Computed values

monoclinic (P21/c) Hf0.25Zr0.75O2 with Ti on 6.25% of the cation sites (stress-free, one quasi-random Zr23Hf7Ti2O64 cell) was studied in r2SCAN+rVV10, where its Q_Bader(Ti), mean equals 2.35 e, its Q_Bader(Zr), mean equals 2.68 e, its Q_Bader(Hf), mean equals 2.72 e and its Q_Bader(O), mean equals -1.33 e.